Calculated properties

GGA-PBEsol gives CaTiO3 (calcium titanium oxide) [R3c] a highest phonon frequency at q = 0 for the cell used in the calculation of 814.3 cm^-1.
GW (G0W0@HSE06) gives InAl3Sb4 (indium aluminum antimonide) [P-43m] (external pressure of 2 GPa) a calculated direct band gap of 1.597 eV.
r²SCAN gives In2MnHgF6 (indium manganese mercury fluoride) [Fm-3m] a volume of 18.8 Å3/atom.
r²SCAN predicts that Hf2ScN [P63/mmc] (+2.4% uniaxial strain along [11-20]) has a c-axis length of 15.61 Å, a density of 9.642 g/cm^3, an average distance from each atom to its closest neighbor of 2.487 Å, a distance from scandium to the furthest atom in its first coordination sphere of 3.306 Å and an average lateral strain of -0.518 %.
LAK gives Ti2GaC (titanium gallium carbide) [R3m] (remark: doubtful: it includes the strain energy of another functional's geometry) an enthalpy of formation of -0.76 eV per atom.
HSE predicts that ScZr2Zn intermetallic [I-4m2] has an electronic DOS in a window of about ±0.2 eV centered on the Fermi energy of 0.976 states/eV per atom and a mean magnitude of the group velocity on the Fermi surface of 2.977 10⁵ m/s.
mBEEF gives Lu2Ti2O7 (lutetium titanium oxide) [C2/m] (under uniaxial strain of +1.5% in the [001] direction) a calculated direct band gap of 4.279 eV.
M05 gives BaCaAg2P2 (barium calcium silver phosphide) [P-3m1] a calculated direct band gap of 1.860 eV.
MACE-MPA-0 (machine-learned potential) gives CoInSi (cobalt indium silicide) [P2_1/m] (remark: without LO-TO splitting) an ω_max(Γ) of 329 cm^-1.
HSEsol+SOC gives Sc3Zn2Ga [P-3m1] (-0.8% biaxial strain in the (0001) plane) a calculated Eg of 0.00 eV.
HSE predicts that Cu2GaAl3 intermetallic [P-4m2] has a calculated Eg of 0.00 eV.
r2SCAN+D4 predicts that Al4TeSe3At4 [P1] (remark: doubtful: it includes the strain energy of another functional's geometry) has an enthalpy of formation of -0.84 eV per atom.